DFT results

Q: What does PBEsol give for cubic Al2 O1 Ti6 (Fm-3m, no. 225) (remark: without LO-TO splitting)?
A: The highest-frequency Γ mode without LO–TO splitting is 502 cm^-1.

Task: estimate the r2SCAN result for Al3InSi2O10 (Pnn2) (remark: without LO-TO splitting).
Answer: highest-frequency Γ mode without LO–TO splitting 1046 cm^-1

Q: What does HSE06 give for Mg4ZnCd3Ga4 (P-43m) (remark: without LO-TO splitting)?
A: The highest-frequency Γ mode without LO–TO splitting is 234 cm^-1.

Q: What does r2SCAN+D3(BJ) give for ZrTiTe4 (C2/m) (remark: without LO-TO splitting)?
A: The highest-frequency Γ mode without LO–TO splitting is 247 cm^-1.